Computed values

r²SCAN run on monoclinic ZnAgIrLa2 in P2_1/m, No. 11 finished: average Bader volume of La = 24.4 Å³, average Bader volume of Ir = 26.7 Å³, average Bader volume of Ag = 29.9 Å³, average Bader volume of Zn = 18.3 Å³
r²SCAN run on monoclinic AuY6Se2S3 in C2/m, No. 12 finished: average Bader volume of Y = 15.6 Å³, average Bader volume of Au = 35.7 Å³, average Bader volume of Se = 30.9 Å³, average Bader volume of S = 28.0 Å³
r2SCAN+rVV10 run on Cs5As2At in I4/mcm finished: average Bader volume of Cs = 41.9 Å³, average Bader volume of As = 45.7 Å³, average Bader volume of At = 62.4 Å³
r²SCAN run on tetragonal Al3Ga4MgCa2 in P-4m2, No. 115 finished: average Bader volume of Ca = 15.1 Å³, average Bader volume of Mg = 6.9 Å³, average Bader volume of Ga = 31.3 Å³, average Bader volume of Al = 14.6 Å³
r²SCAN run on Fe5CoIr6 in C2/m finished: average Bader volume of Fe = 9.4 Å³, average Bader volume of Co = 9.7 Å³, average Bader volume of Ir = 17.1 Å³
r²SCAN run on triclinic Al2Au13 in P-1, No. 2 finished: average Bader volume of Au = 19.0 Å³, average Bader volume of Al = 6.0 Å³
r2SCAN+rVV10 run on orthorhombic AlInSr2Se5 in Cmc2_1, No. 36 finished: average Bader volume of Sr = 19.3 Å³, average Bader volume of In = 17.3 Å³, average Bader volume of Al = 6.2 Å³, average Bader volume of Se = 34.6 Å³
r²SCAN run on orthorhombic PdRh5Zr6 in Immm, No. 71 finished: average Bader volume of Zr = 13.7 Å³, average Bader volume of Rh = 22.0 Å³, average Bader volume of Pd = 21.6 Å³
r2SCAN+U run on monoclinic VTiNaCl6 in C2/c, No. 15 finished: average Bader volume of Na = 9.6 Å³, average Bader volume of Ti = 9.6 Å³, average Bader volume of V = 11.3 Å³, average Bader volume of Cl = 30.3 Å³
r²SCAN run on MnRhPtZn in F-43m finished: average Bader volume of Mn = 9.9 Å³, average Bader volume of Rh = 16.5 Å³, average Bader volume of Pt = 19.2 Å³, average Bader volume of Zn = 10.4 Å³
r²SCAN run on SrCaPdAg in Amm2 finished: average Bader volume of Sr = 21.0 Å³, average Bader volume of Ca = 16.3 Å³, average Bader volume of Pd = 36.4 Å³, average Bader volume of Ag = 34.7 Å³
r2SCAN+rVV10 run on monoclinic SbSe6IF6 in P2/c, No. 13 finished: average Bader volume of Sb = 8.2 Å³, average Bader volume of Se = 27.7 Å³, average Bader volume of I = 38.7 Å³, average Bader volume of F = 16.3 Å³
r²SCAN run on ScCo2Sn2 in Pmmn finished: average Bader volume of Sc = 11.0 Å³, average Bader volume of Co = 16.0 Å³, average Bader volume of Sn = 22.5 Å³
r²SCAN run on cubic Cr2Mo in Fd-3m, No. 227 finished: average Bader volume of Mo = 15.8 Å³, average Bader volume of Cr = 11.5 Å³
r²SCAN run on orthorhombic Ru5WV6 in Cmmm, No. 65 finished: average Bader volume of V = 9.4 Å³, average Bader volume of W = 17.6 Å³, average Bader volume of Ru = 17.7 Å³
r²SCAN run on orthorhombic In4AuPdSr2 in Amm2, No. 38 finished: average Bader volume of Sr = 19.9 Å³, average Bader volume of Pd = 25.1 Å³, average Bader volume of Au = 28.5 Å³, average Bader volume of In = 27.1 Å³
r²SCAN run on tetragonal AlAg3Mg4 in P4/mmm, No. 123 finished: average Bader volume of Mg = 6.3 Å³, average Bader volume of Ag = 30.0 Å³, average Bader volume of Al = 30.9 Å³
r²SCAN run on cubic Bi5Gd3O12 in I-43m, No. 217 finished: average Bader volume of Gd = 14.5 Å³, average Bader volume of Bi = 24.5 Å³, average Bader volume of O = 14.5 Å³
r²SCAN run on GdCo2Ge2 in I4/mmm finished: average Bader volume of Gd = 16.8 Å³, average Bader volume of Co = 13.4 Å³, average Bader volume of Ge = 17.5 Å³
r²SCAN run on tetragonal Hf2GeAs in P4/mmm, No. 123 finished: average Bader volume of Hf = 14.4 Å³, average Bader volume of Ge = 25.0 Å³, average Bader volume of As = 25.2 Å³
r²SCAN run on LuCuAs2 in P4/nmm finished: average Bader volume of Lu = 14.2 Å³, average Bader volume of Cu = 12.7 Å³, average Bader volume of As = 22.3 Å³
r²SCAN run on trigonal V2TbK2RbO8 in P-3m1, No. 164 finished: average Bader volume of Rb = 26.5 Å³, average Bader volume of K = 19.1 Å³, average Bader volume of Tb = 13.9 Å³, average Bader volume of V = 7.5 Å³, average Bader volume of O = 17.6 Å³
r²SCAN run on tetragonal AlTi4Ge7 in I-4m2, No. 119 finished: average Bader volume of Ti = 10.8 Å³, average Bader volume of Al = 10.5 Å³, average Bader volume of Ge = 19.6 Å³
r2SCAN+rVV10 run on rhombohedral SrRaBr4 in R-3m, No. 166 finished: average Bader volume of Ra = 31.1 Å³, average Bader volume of Sr = 20.2 Å³, average Bader volume of Br = 39.9 Å³
r2SCAN+rVV10 run on CaBiInCl6 in P-31c finished: average Bader volume of Ca = 13.2 Å³, average Bader volume of Bi = 20.4 Å³, average Bader volume of In = 31.4 Å³, average Bader volume of Cl = 35.3 Å³
r²SCAN run on monoclinic Rh2MgGe2 in P2_1/m, No. 11 finished: average Bader volume of Mg = 6.0 Å³, average Bader volume of Rh = 20.9 Å³, average Bader volume of Ge = 16.4 Å³
r²SCAN run on tetragonal Zn2ZrMg in P4/mmm, No. 123 finished: average Bader volume of Mg = 6.3 Å³, average Bader volume of Zr = 16.9 Å³, average Bader volume of Zn = 23.8 Å³
r²SCAN run on tetragonal NbLaSi in P4/nmm, No. 129 finished: average Bader volume of La = 26.3 Å³, average Bader volume of Nb = 17.8 Å³, average Bader volume of Si = 26.1 Å³
r²SCAN run on triclinic Cu13P2 in P-1, No. 2 finished: average Bader volume of Cu = 11.5 Å³, average Bader volume of P = 14.2 Å³
r2SCAN+U run on triclinic FeNi2GeO6 in P1, No. 1 finished: average Bader volume of Ni = 8.1 Å³, average Bader volume of Fe = 7.7 Å³, average Bader volume of Ge = 6.2 Å³, average Bader volume of O = 11.0 Å³
r²SCAN run on La3Ir3Si in C2/m finished: average Bader volume of La = 22.0 Å³, average Bader volume of Ir = 27.7 Å³, average Bader volume of Si = 12.3 Å³
r2SCAN+U run on monoclinic CoLi2P4O12 in C2/c, No. 15 finished: average Bader volume of Li = 3.8 Å³, average Bader volume of Co = 9.2 Å³, average Bader volume of P = 2.8 Å³, average Bader volume of O = 16.9 Å³